Calculated properties

Crystal & Symmetry & System & Functional & Remark & Result \\
\hline
Ba2SrIrO6 & #225 & -1% strain applied along the [001] axis & PET-OMat-S (machine-learned potential) & not the ground state & elastic strain energy 1.045 meV per atom; σ_uniaxial (tensile > 0) -2.095 GPa \\
ordered Ge0.75Si0.25O2 & #71 & -2.4% strain applied along the [100] axis & LDA & - & directionally averaged hole effective mass (harmonic mean) 1.335 m_e; elastic strain energy 8.119 meV per atom; σ_uniaxial (tensile > 0) -12.64 GPa \\
ordered Mg0.5Zn0.5Te & #1 & Cm chemical order, 58% hetero-pairs & LDA & - & mean atomic volume 30 Å^3/atom \\
GeSi6C7 & #160 & - & PBEsol & - & formation energy -0.2 eV/atom \\
α-GeSe & Pnma & +1% biaxial strain in the (100) plane & rVV10 & - & elastic strain energy 1.313 meV per atom; mean biaxial stress (tension positive) 0.811 GPa \\
ordered Nb0.25Ta0.75Si & #47 & 20 GPa & PBE & - & density of states within about 0.2 eV of the Fermi energy 0.392 states/eV per atom \\
LaYAl2O6 & #123 & 1.5 GPa & r2SCAN & - & lattice constant a 3.725 Å; c lattice constant 7.449 Å; theoretical density 6.069 g/cm3; ⟨dNN⟩ 2.005 Å \\
KFeSe2 & #15 & biaxial ε∥ = -1%, (001) plane & SevenNet-l3i5 (machine-learned potential) & - & mean atomic volume 27 Å^3/atom \\
Zn4SSe3 & Pmm2 & at 2 GPa & rev-vdW-DF2 & - & longest Se bond length in the first coordination shell 2.602 Å; ΔV/V0 -5.365 % \\
YNi3 & #221 & - & PET-OMat-S (machine-learned potential) & - & formation energy -0.2 eV/atom \\
ZrGeSi2O8 & #5 & biaxial ε∥ = -1.5%, (100) plane & PBEsol & - & mean atomic volume 16 Å^3/atom \\
Zn2SnGeO6 & #146 & biaxially strained by +1.5% in the (0001) plane, cell otherwise fixed & SevenNet-l3i5 (machine-learned potential) & - & elastic strain energy 6.791 meV per atom; mean biaxial stress (tension positive) 6.463 GPa \\
AlPS4 & #112 & biaxially strained by +3% in the (001) plane, cell otherwise fixed & PET-MAD-S 1.6+D3(BJ) (machine-learned potential) & - & elastic strain energy 9.959 meV per atom; mean biaxial stress (tension positive) 2.098 GPa \\
MnNiAl & #194 & -1% strain applied along the [1-100] axis & PBE & - & average lateral strain 0.269 % \\
CaMg3H8 & #71 & 4.5 GPa & r²SCAN0 & - & computed Eg 4.7 eV \\
ZnCdGa4O8 & F-43m & -4.5% biaxial strain in the (001) plane & SevenNet-l3i5 (machine-learned potential) & - & mean atomic volume 11 Å^3/atom \\